Task: estimate the ωB97X-D3(BJ) result for the gas-phase oxygen transfer MoO2(acac)2 + CO → MoO(acac)2 + CO2 (acac: acetylacetonate).
Answer: change in entropy from reactants to products at 298 K and 1 bar -1.7 J/(mol K) and change in zero-point energy on reaction 8.1 kJ/mol

Q: What does B2GP-PLYP-D3(BJ)//ωB97X-D3(BJ) give for the gas-phase dissociative ionization e⁻ + Si(vinyl) → Si⁺ + C2H3 + 2 e⁻ (remark: not checked against measurements)?
A: The 0 K thermochemical limit for the reaction is 11.41 eV.

Task: estimate the HISS result for interstitial H in amorphous In-Ga-Zn oxide (In:Ga:Zn = 1:1:2) (162-atom sample no. 7) (remark: a learned potential made the glass; not checked against measurements; corrected for the glass's own relaxation).
Answer: position of the (+1/-1) defect level below the bottom of the conduction band (energetically most favourable site for each charge, hydride centres only at -1) -0.38 eV and EC − ε(+1/-1) with each charge state at its lowest-energy site -0.18 eV

Task: estimate the r2SCAN-D4//ωB97X-D3(BJ) result for the gas-phase abstraction SiH3N(CH3)2 + OH → SiH3N(CH2)(CH3) + H2O.
Answer: H(products) − H(reactants) at 298 K -113.5 kJ/mol

Task: estimate the r2SCAN + Landauer transport result for Cl substituting for Al at the Σ3 (111)[1-10] symmetric tilt grain boundary in CsCl-type RuAl (6.49 solute atoms per nm²) (remark: this method missed its lab check on pure metals' clean boundaries; the solute changed the boundary's structure; may not be converged).
Answer: increase in resistance-area product over the clean boundary 0.63 fΩ m², areal resistance 2.13 fΩ m², mean electron reflectance 74.8 % and conductance per area from the Landauer formula 0.3504 ×10¹⁵ S/m²

Q: What does r2SCAN+rVV10 give for the reaction As (adatom) + Si (top layer) → As (top layer) + Si (adatom) (an adatom's exchange into the top layer) on clean Si(001)-2×1 with −3.0% in-plane biaxial strain (surface cell area 2.22 nm²) (remark: not checked against measurements; a bare dimer is flat rather than buckled in some state)?
A: The ΔrE is 0.03 eV.

Task: estimate the RPBE//r2SCAN+rVV10 result for germanium (100) surface, initially bare with p(2×2) buckled dimers, with 3.1 × 10¹⁴ N atoms/cm² adsorbed (surface unit cell of 1.28 nm²) (remark: a rebuilt layer, which a real surface needn't reach; r2SCAN+rVV10 missed its lab check on level shifts).
Answer: vacuum level offset between the modified and unmodified surfaces (modified minus unmodified), referenced to the bulk-like region of the slab -0.05 eV

Task: estimate the optB88-vdW//r2SCAN+rVV10 result for the reaction Hf(NMe2)4 → Hf(NMe2)3* + NMe2* (Hf(NMe2)4 = tetrakis(dimethylamido)hafnium) at a full inhibitor layer of butanal (bound by butanal → C4H7O* + ½ H2; 5.9 per nm²) on bare molybdenum(110) (1.54 nm² surface unit cell) (remark: not checked against measurements; from a constrained structure, not a true saddle).
Answer: ETS relative to the separated reactants 5.09 eV, activation barrier relative to the adsorbed state 5.86 eV and change in transition-state energy on inhibition, inhibited minus uninhibited, most favourable site on each surface 7.84 eV

Task: estimate the r2SCAN+rVV10 on rescaled rev-vdW-DF2 geometries result for Ag in place of one Cu atom 3.7 Å below the Cu(110) surface (remark: the same calculation in rev-vdW-DF2 missed its lab check on pure metals).
Answer: substitution energy E_sub (Ag on the Cu site, elemental solid reference states) 0.51 eV

Q: What does LAK on r2SCAN geometries give for an O atom (neighbours Ga at 1.81 Å (which has 3 O), In at 2.11 Å (5 O), In at 2.16 Å (7 O); 2.25 Å from the defect) at an O vacancy holding one H (charge 0; as H on metal; the missing O was bonded to 3 In and 1 Ga; nearest metals In at 1.8 Å, In at 2.4 Å, Ga at 2.5 Å, In at 3.5 Å and In at 3.6 Å) in non-crystalline In–Ga–Zn oxide with [In]:[Ga]:[Zn] = 2:1:1 (remark: not checked against measurements; a learned potential made the glass; this form is never the stable one in HSE06)?
A: The ¹⁷O isotropic hyperfine coupling constant is -42.7 MHz, the principal value of A(¹⁷O) with the smallest magnitude is -26.7 MHz, the principal ¹⁷O hyperfine coupling constant of intermediate magnitude is -27.2 MHz and the largest-magnitude principal component of the oxygen-17 hyperfine interaction is -74.2 MHz.

Q: What does r2SCAN+rVV10 give for single indium atom on free-standing graphene with a triple vacancy (remark: not checked against measurements; leaving the opening costs more)?
A: The activation energy for penetration of the sheet from its lowest-energy site is 0.81 eV.

Q: What does HSE06 ΔSCF on r2SCAN+rVV10 geometries give for a Mo atom (bonded to 6 C) of intact adsorbed Mo(CO)6 on fluorinated monoclinic HfO2(-111), with 18.3 F per nm² (coverage 0.76 per nm²) (remark: its lab check passed, but had no case like this; the surface is metastable, as it has a lower form; its calibration, in a metal, may not carry over; a bond of the surface opens; less sure for a transition metal in a compound)?
A: The molybdenum 3d5/2 ionisation energy referred to the adsorbate-free surface's vacuum level after calibration against a single measured line is 234.77 eV.

Task: estimate the RPBE//rev-vdW-DF2 result for the reaction Al(CH3)2* + RhCl3* → Al(CH3)2Cl* + RhCl2* on Al/Rh-terminated RhAl(110) (remark: this method puts whole depositions too far uphill).
Answer: ΔE of reaction with adsorbates at infinite separation -1.10 eV

Task: estimate the DFT-r2SCAN result for an O atom (neighbours Ga at 1.85 Å (which has 4 O), Zn at 1.94 Å (4 O), In at 2.21 Å (6 O); H at 2.11 Å; 2.11 Å from the defect) at interstitial H (charge 0; as H on metal; nearest metals Zn at 1.8 Å, Ga at 2.2 Å, In at 3.2 Å, In at 3.3 Å and Ga at 3.3 Å) in amorphous In-Ga-Zn oxide (In:Ga:Zn = 1:2:1) (remark: a learned potential made the glass; the structure isn't a minimum in HSE06; this form is never the stable one in HSE06).
Answer: ¹⁷O isotropic hyperfine coupling constant -78.0 MHz, principal value of A(¹⁷O) with the smallest magnitude -44.0 MHz, principal ¹⁷O hyperfine coupling constant of intermediate magnitude -44.0 MHz and largest-magnitude principal component of the oxygen-17 hyperfine interaction -147 MHz

Task: estimate the transition-state theory on rev-vdW-DF2//r2SCAN+rVV10 result for the reaction Ru(acac)2(CO)2 → Ru(acac)2(CO)* + CO (Ru(acac)2(CO)2 = bis(acetylacetonato)dicarbonylruthenium) at a full inhibitor layer of bis(dimethylamino)dimethylsilane (bound by SiMe2(NMe2)2 + H* → SiC4H12N* + C2H7N; 2.1 per nm²), less one molecule per cell, on amorphous SiO2 with 4.1 OH per nm² (1.45 nm² cell, gas at 10 Pa) (remark: not checked against measurements; an unconfirmed saddle; one patch of a glass that a learned potential made; the reference layer relaxed to a lower form; the slab has a lower form; with estimated vibrations).
Answer: log10[k(250 °C)/s⁻¹] for the adsorbed precursor state reacting -13.1

Q: What does r2SCAN+rVV10 give for an unsupported w-GaN(10-10) film (P6_3mc, 6 cation layers) (2×1 lateral supercell (A = 33 Å²), top and bottom surfaces each carrying 2 HF) (remark: not checked against measurements)?
A: The surface formation energy (mean of both faces, relative to the crystal and free HF at 0 K) is -0.66 J/m^2, the relative energy (bulk P63mc wurtzite plus free HF at 0 K set to zero) is -113.6 meV per cation and the ΔE_ads per HF vs. the bare slab (exothermic if negative) is -2.843 eV.

Q: What does RPBE give for a near-interface Ga dangling bond with three N back-bonds at Si3N4 on both polar faces of GaN (0.6 Å into the GaN from interface 1, the Ga face, (0001), of GaN against Si3N4, total charge 0, reaction: among the atoms of Ga-H + HF, a step that breaks Ga-H, Ga-F, Si-F and N-H and forms Ga-F and H-H) (remark: one path at one site in one model; not checked against measurements)?
A: The total-energy change from initial to final state is 0.35 eV.

Task: estimate the PBEsol on r2SCAN geometries result for the antiphase boundary on (110) in AlSb [F-43m] (after sliding sideways from the ideal structure, under 3% tensile strain along the plane's normal, counting the work against that constant stress) (remark: not checked against measurements).
Answer: fault energy per unit area 375 mJ/m²

Q: What does DFT-HSE06 give for a silicon substitutional on zinc paired with a vacancy on the zinc sublattice (Si_{Zn}–V_{Zn}) in ZnO (zinc monoxide) (charge +2, spin 1, about Cs symmetry, nucleus: O with 4 Zn at 1.95 to 1.98 Å, 3.03 Å from the atom with the most spin, mean of 2 alike)?
A: The isotropic hyperfine interaction with the oxygen-17 nucleus is -1.89 MHz, the uniaxial hyperfine constant b of the oxygen-17 nucleus (A∥ = a + 2b) is -2.79 MHz, the ¹⁷O quadrupole coupling constant is -0.59 MHz, the ηQ is 0.18, the Voronoi spin population of the atom is 0.030 electrons and the atomic s spin population ρs (PAW sphere) is 0.001 electrons.

Q: What does LAK on r2SCAN geometries give for an O atom (bonded to 1 In and 2 Ga; 3.52 Å from the defect) at an O vacancy holding one H (charge +1; as H on metal; the missing O was bonded to 2 In and 1 Ga; nearest metals Ga at 1.9 Å, In at 2.4 Å, In at 2.9 Å, Zn at 3.3 Å and Zn at 4.0 Å) in amorphous InGaZnO4 of low density (4.75 g/cm³) (remark: such values missed their lab check; a learned potential made the glass)?
A: The C_Q (e²qQ/h) of ¹⁷O is 4.74 MHz.

Task: estimate the DFT-r2SCAN result for an O atom (bonded to 3 Zn; 4.00 Å from the defect) at an O vacancy holding two H (charge +2; as one H on metal and a hydroxyl; the missing O was bonded to 1 In and 3 Zn; nearest metals Zn at 1.7 Å, Zn at 2.2 Å, Zn at 2.2 Å, In at 2.5 Å and Zn at 3.0 Å) in non-crystalline In–Ga–Zn oxide with [In]:[Ga]:[Zn] = 2:1:3 (remark: such values missed their lab check; a learned potential made the glass).
Answer: C_Q (e²qQ/h) of ¹⁷O -2.03 MHz and asymmetry parameter η of the electric field gradient tensor 0.72

Task: estimate the RPBE result for Al2O3 (aluminum(III) oxide) [R-3c, #167] (corundum lattice, compressive loading in the [10-10] direction, remaining stresses relaxed to zero) (remark: past the first instability in r2SCAN).
Answer: true stress in compression at 20% strain 119.6 GPa, true stress in compression at 22% strain 138.2 GPa, true stress in compression at 24% strain 159.8 GPa and true stress in compression at 24.5% strain 161.4 GPa

Task: estimate the ωB97M-V//ωB97X-D3(BJ) result for the gas-phase dissociative ionization e⁻ + CrO2HEt → Cr(O)HEt + O⁺ + 2 e⁻ (remark: not checked against measurements; unsure, as CCSD(T) disagrees; the double hybrid and the other functionals disagree).
Answer: 0 K thermochemical limit for the reaction 18.55 eV

Q: What does transition-state theory on r2SCAN+rVV10 (no better than guessing on published processes) give for the initial uptake of HfCl4 after the inhibitor pyridine (100 Pa; a full layer wherever it stays) on bare Cu(111) against SiOCH (modelled by methylated amorphous SiO2 with 2.8 Si-CH3 and 1.4 OH per nm²) (10 Pa precursor partial pressure) (remark: this method missed its lab check on sticking probabilities; first steps on ideal surfaces, not a film's selectivity; one patch of a glass that a learned potential made; the limits are for a further step that takes 1 s or no time; the slab may have a lower form; this approach missed its lab check on selectivity; uptake on Cu(111) is rough)?
A: The lower bound on log10 of the ratio of uptake rates, Cu(111) to SiOCH, at 150 °C is -20.0, the lower bound on log10 of the ratio of uptake rates, Cu(111) to SiOCH, at 250 °C is -18.5, the lower bound on log10 of the ratio of uptake rates, Cu(111) to SiOCH, at 350 °C is -5.4, the upper limit of the common logarithm of the uptake rate on Cu(111) divided by that on SiOCH, 150 °C is -10.0, the upper limit of the common logarithm of the uptake rate on Cu(111) divided by that on SiOCH, 250 °C is -8.0 and the upper limit of the common logarithm of the uptake rate on Cu(111) divided by that on SiOCH, 350 °C is 1.8.

Task: estimate the ωB97M-V//ωB97X-D3(BJ) result for the gas-phase reaction HfCl4 + HOSiH2OSiH2OH → Hf(OSiH2OSiH2OH)Cl3 + HCl (second reactant: a molecular model of a pair of neighbouring silanols; surface modeled: silica) (remark: another of the model's groups binds in the highest saddle, which may lie too low).
Answer: Eckart tunnelling correction κ for the highest-energy TS at 100 °C 1, Eckart tunnelling correction κ for the highest-energy TS at 200 °C 1, Eckart tunnelling correction κ for the highest-energy TS at 300 °C 1 and Eckart tunnelling correction κ for the highest-energy TS at 400 °C 1

Q: What does PBEsol ΔSCF on r2SCAN+rVV10 geometries give for a C atom (bonded to 3 H and O) of intact adsorbed SiMe3(OMe) on p(2×2) asymmetric-dimer reconstruction of clean Si(100) (adsorbed at an areal density of 0.85/nm²) (remark: its lab check passed, but had no case like this; at best metastable, as a reacted form is lower; less sure, as electrons probably drifted into a level that the hole pulls down)?
A: The carbon 1s ionisation energy referred to the adsorbate-free surface's vacuum level after calibration against a single measured line is 291.78 eV.

Task: estimate the ωB97M-V//r2SCAN+rVV10 result for the reaction YCl* + F* + SiCl4(g) → YCl2* + SiFCl3(g) at a top Y atom (originally bonded to 3 O and 3 F) on fluorinated Y2O3(111) surface of the bixbyite phase at a F coverage of 3.1 nm⁻² (surface unit cell of 1.94 nm²) (remark: not checked against measurements; a state may be metastable).
Answer: energy change on ligand uptake -0.48 eV

Task: estimate the r2SCAN+rVV10 result for the reaction O-H* + Si(nPr)(OMe)3 → O-Si(nPr)(OMe)2* + MeOH (Si(nPr)(OMe)3 = trimethoxy(propyl)silane) on hydroxylated monoclinic ZrO2(-111), with 4.5 bridging OH per nm² (1.33 nm² cell).
Answer: dTS(H–O) of the bond formed in the reaction 1.01 Å, dTS(Si–O) of the bond formed in the reaction 1.79 Å, dTS(O–H) of the bond cleaved in the reaction 1.53 Å, dTS(Si–O) of the bond cleaved in the reaction 2.52 Å, lower bound for the imaginary normal-mode frequency of the first-order saddle point 83 1/cm and ZPE(TS) − ZPE(separated reactants) 0.12 eV

Task: estimate the RPBE result for cobalt cluster (n = 3) on a bare TiC(100) substrate (adsorption only, no surface reaction) (remark: the same calculation in r2SCAN+rVV10 missed its lab check; its magnetic state differs between methods).
Answer: energy of the heaped or upright form less the flat-lying form 1.22 eV

Q: What does DFT-HSE06 give for iron in an interstitial position (Fe_{i}) in 4H-carborundum [P63mc, #186] (4H polytype, charge -1, spin 1/2, about C1 symmetry, nucleus: Si with 4 C at 1.88 to 2.03 Å and 1 Fe at 2.19 Å, 2.19 Å from the atom with the most spin) (remark: the isotropic part lacks core polarization)?
A: The ²⁹Si principal hyperfine coupling constant (smallest in magnitude) is 3.50 MHz, the median-magnitude eigenvalue of A(²⁹Si) is 16.2 MHz and the ²⁹Si HF tensor principal value Aii (largest in magnitude) is 16.5 MHz.

Q: What does ωB97M-V/SMD//B3LYP-D4 give for the first transition state in the aqueous cleavage of the Si-Si bond of Si(GeH3)2(OH)-SiH3 (a cluster model of SiGe) by OH⁻ (3 further explicit waters, etchant at 1 mol/L, associative path; at this point: Si-O forms)?
A: The WBI(Si–Si_leaving) is 0.94, the IAO charge on the central Si atom is 0.67 e, the leaving Si atom charge (IAO) is 0.36 e and the Wiberg bond index of the forming Si–O bond is 0.10.

Q: What does DFT-HSE06 give for wurtzite AlN alloyed with Ga and Lu at 16.7% and 16.7% of the cation sites, respectively (fully relaxed Al32Ga8Lu8N48 supercell, one special quasi-random structure) (remark: this method missed its lab check)?
A: The calculated bandgap energy (counting any defect levels) is 4.38 eV.